First-principles data

At the HISS level, V_Al near the Si₃N₄/Al₀.₂₅Ga₀.₇₅N interface on the polar faces of Al₀.₂₅Ga₀.₇₅N (1.4 Å into the Al0.25Ga0.75N from interface 2, the N face, (000-1), of Al0.25Ga0.75N against Si3N4, at a site bonded to 4 N) (remark: one site in one model; includes a wider rearrangement of the stack; a broken-symmetry spin state; the same calculation in HSE06 missed its lab check) shows an effective correlation energy U_eff at charge state +1 of 1.08 eV and an effective correlation energy U_eff at charge state 0 of -0.16 eV.

At the RPBE on rescaled r²SCAN geometries level, a free-standing 0.68 nm thick (111) film of ScAl in Pm-3m (7 atomic layers, both faces Al-terminated, 300 K, current along [1-21]) (remark: not checked against measurements) shows a width-normalized ballistic conductance at ΔEF = -0.2 eV of 4.22 G₀/nm, a width-normalized ballistic conductance at ΔEF = -0.1 eV of 2.63 G₀/nm, a width-normalized ballistic conductance at ΔEF = +0.1 eV of 3.25 G₀/nm and a width-normalized ballistic conductance at ΔEF = +0.2 eV of 2.48 G₀/nm.

At the r²SCAN on HSE06 geometries level, a complex of carbon on the oxygen site and carbon on the oxygen site in polar orthorhombic hafnium dioxide in No. 29 (charge -1, spin 1/2, on the O site with 4 Hf at a mean 2.18 Å and the O site with 4 Hf at a mean 2.18 Å, about C1 symmetry, nucleus: Hf with 6 O at 2.04 to 2.26 Å and 1 C at 2.45 Å, 3.55 Å from the atom with the most spin, mean of 2 alike) (remark: hardly checked against measurements for such a metal; the electron may be partly the host's own; the orbital term is left out, and may be large; the isotropic part lacks core polarization) shows an A_iso(¹⁷⁷Hf) of 80.1 MHz and a ¹⁷⁷Hf anisotropic hyperfine parameter b (A∥ = a + 2b) of 5.31 MHz.

According to PBEsol ΔSCF on r²SCAN+rVV10 geometries, a surface Ti atom (bonded to 5 N, and to F of the adsorbate; level with the adsorbate-free surface's top heavy atom; one of 4 alike) beside intact adsorbed TiF4 on bare TiN(100) (coverage 0.86 per nm²) (remark: its lab check passed, but had no case like this; its calibration, in a metal, may not carry over) has a BE(Ti 2p3/2) relative to the Fermi edge with single-line experimental calibration of 454.92 eV.

According to GGA-PBEsol, F randomly substituted for Ni in nickel monoaluminide in No. 221 (6.1 per 100 lattice sites, or 12% of the Ni sites) (remark: many defects may have changed form on relaxing) has a shortest F–F distance of 2.21 Å, a shortest F–Ni distance of 2.34 Å, a shortest F–Al distance of 1.84 Å, a shortest Ni–Ni distance of 2.60 Å, a shortest Ni–Al distance of 2.32 Å and a shortest Al–Al distance of 2.69 Å.

According to r²SCAN+rVV10, the reaction S-S + H2O → S-OH + H-S of one molecule with one S-S bond in GeS₂ in the amorphous state (at one 2.02 Å bond picked as typical, with the attacked S bonded to 1 S and 1 Ge, and the leaving S to 1 S and 1 Ge at an angle of 105° to the bond) (remark: not checked against measurements; a learned potential made the glass) has an insertion energy of the intact molecule from the gas phase to a site beside the bond in the empty glass of -0.37 eV.

At the r²SCAN level, an O atom (bonded to 3 In and 1 Ga; 3.45 Å from the defect) at an O vacancy with one H 2.6 Å away (charge -1; as H on metal; the missing O was bonded to 2 In and 2 Zn; the metals nearest to the vacant site are Zn at 1.6 Å, In at 1.9 Å, In at 2.1 Å, Zn at 2.5 Å and Zn at 3.5 Å) in a-InGaZnO (In:Ga:Zn = 2:1:1) (remark: not checked against measurements; a learned potential made the glass; metals trap two of the electrons, and in HSE06 such forms are almost never as stable as charge +1; without the cell's charged background, about 0.2 eV higher per unit of positive charge; with the core hole its sign may differ) shows an O 1s binding energy shift in the initial-state approximation, relative to the O mean in the pristine film of 0.53 eV and an initial-state oxygen 1s core-electron binding energy minus that of the same atom without the defect of 0.10 eV.

According to HSE06 on r²SCAN geometries, a Ga atom (bonded to 4 O at 1.81 to 1.88 Å) (the lower in coupling of 2 such) in amorphous gallium zinc oxide with an atomic Ga:Zn ratio of 1:5 (defect-free, quenched sample 5) (remark: such values missed their lab check; a learned potential made the glass) has a ⁷¹Ga C_Q of -13.0 MHz.

At the HSE level, Al on Ge's site next to P on Ge's site in diamond-cubic Ge in Fd-3m (at the measured lattice, charge 0, C3v symmetry, local vibrational mode: the 2nd highest of 3, 2-fold degenerate) shows a harmonic vibrational frequency (64-site supercell, single k-point) of 377 cm⁻¹.

According to HSE, interstitial H near the interface of SiO2 on relaxed Si0.25Ge0.75(001) (0.6 Å into the Si0.25Ge0.75 from interface 2, bonded to 2 Si at charge +1, bonded to 1 Si at charge -1, Fermi level at the VBM of Si0.25Ge0.75, against H2 molecules) (remark: one site in one model; its rebonding leaves an atom further out short of a bond; not checked against measurements) has a formation energy of the 0 charge state of 1.45 eV and a formation energy of the -1 charge state of 1.41 eV.

According to rev-vdW-DF2, the band of the C-H stretch of CH2 bonded to C and three Mo (the higher in wavenumber of 2 such; one mode per cell) at the reacting site after the step Et* → CH2=CH2* + H* (earlier: Et is adsorbed alone) on pristine Mo(110) slab (1.1 nm² cell) (remark: such values missed their lab check in r2SCAN+rVV10; the product may have lower forms) has a harm. freq. of 2929 cm⁻¹.

At the r²SCAN level, a complex of interstitial hydrogen and a missing germanium atom in α-quartz germanium oxide in No. 152 (charge -3, C1 symmetry, local vibrational mode: the 2nd highest of 3, a bend or wag of H across its bond to O) shows a harm. freq. of 1298 cm⁻¹, a harmonic vibrational frequency (72-site supercell, single k-point) of 1292 cm⁻¹ and a harmonic vibrational frequency with ¹⁸O substituted for ¹⁶O at an O site 1.05 Å from the defect H atom of 1296 cm⁻¹.